Calculated properties

## boron diffusion toward the stepped Rh(211) surface from below, 1.4 B atoms/nm², from the most stable subsurface site within 2.15 Å of the surface to the most stable surface site
r²SCAN+rVV10 on rescaled rev-vdW-DF2 geometries results
remark: not checked against measurements; the slab may have a lower magnetic state
overall barrier (without zero-point energy): 0.58 eV

## migration of the S atom from a deeper site toward the Si-terminated (10-12) surface of TaSi2, 1.0 S atoms/nm², from the most stable subsurface site within 2.15 Å of the surface to the most stable surface site
rev-vdW-DF2 results
remark: not checked against measurements; a host atom moved far off its site; metastable, as a structure with a displaced host atom lies over 1 eV lower; a lower route may have been missed
overall barrier (without zero-point energy): 0.52 eV
zero-point correction to the barrier: -0.02 eV
rate prefactor (300 °C): 5.8e+12 s⁻¹